LAK on r2SCAN geometries predicts that an O atom (bonded to 2 In and 1 Zn; to 2 In and 2 Zn without the defect; 3.51 Å from the defect) at an O vacancy holding one H (charge +1; as H on metal; the missing O was bonded to 1 In and 3 Zn; nearest metals In at 1.8 Å, Zn at 2.1 Å, Zn at 2.3 Å, Zn at 3.1 Å and Zn at 3.3 Å) in amorphous indium-zinc oxide (1:1 In:Zn) (remark: such values missed their lab check; a learned potential made the glass; includes a lasting rearrangement of the glass) has a ¹⁷O quadrupolar coupling constant C_Q of 4.85 MHz. DD-r2SCAN predicts that the (Al_{Hf} + Ti_{Hf}) complex in hafnium zirconate (HfZrO₄) (Pc, No. 7) (an ordered alloy, in its lowest form at each charge) (remark: the supercell may bias an open shell's anisotropy; not checked against measurements) has a lowest of the three principal elastic dipole components, charge -2, Fermi level pinned to the VBM (positive = lattice dilation) of -6.3 eV, an elastic dipole tensor, middle principal component, q = -2, EF at VBM, positive if the defect expands the lattice of -0.7 eV and a most positive principal value of the elastic dipole tensor for charge state -2, Fermi level pinned at the VBM (positive for an expansive defect) of 5.6 eV.